DFT results

Ru(acac)2(CO)2 adsorbed on Ru(10-15) precovered with 1.2 acac per nm², 1.69 nm² cell, acac: acetylacetonate by optB88-vdW//rev-vdW-DF2 (remark: the same calculation in rev-vdW-DF2 missed its lab check on clean surfaces; an adsorbed state may be short-lived; it binds differently on the clean surface) -> change in adsorption energy from the clean surface (positive if weaker) 0.53 eV